Calculated properties

Compound & Symmetry & Theory & Result \\
\hline
RbLiPaBr$_6$ & P-31c & r2SCAN+rVV10 & energy separation to the next valence band of the same spin 0.00 eV; ΔE to VB top of opposite spin 2.44 eV \\
FeB$_2$O$_4$ & P-1 & r2SCAN+U & energy separation to the next valence band of the same spin 0.19 eV \\
Cs$_2$AgAmCl$_6$ & Fm-3m & r2SCAN+rVV10 & energy separation to the next valence band of the same spin 0.00 eV \\
CsRbHg2F8 & I-4 & r2SCAN meta-GGA & energy separation to the next valence band of the same spin 0.16 eV \\
Li$_2$NiSn$_3$O$_8$ & R-3m & r2SCAN+U & energy separation to the next valence band of the same spin 0.00 eV \\
Sr$_3$Fe$_2$N$_4$ & Pnna & r2SCAN meta-GGA & energy separation to the next valence band of the same spin 0.00 eV \\
Sr2PuO4 & Pbam & r2SCAN meta-GGA & energy separation to the next valence band of the same spin 0.00 eV \\
Cs$_3$Ti$_2$Cl$_9$ & P6$_3$/mmc & r2SCAN+U+rVV10 & energy separation to the next valence band of the same spin 0.00 eV \\
Sr$_3$Mn$_2$HfO$_9$ & P-3m1 & r2SCAN+U & energy separation to the next valence band of the same spin 0.01 eV \\
Na$_4$PuO$_4$ & C2/m & r2SCAN meta-GGA & energy separation to the next valence band of the same spin 0.08 eV \\
ZnCo$_3$O$_7$ & R-3 & r2SCAN+U & energy separation to the next valence band of the same spin 0.03 eV \\
LiAgNp$_2$O$_2$Te$_2$ & P-4m2 & r2SCAN meta-GGA & energy separation to the next valence band of the same spin 0.00 eV \\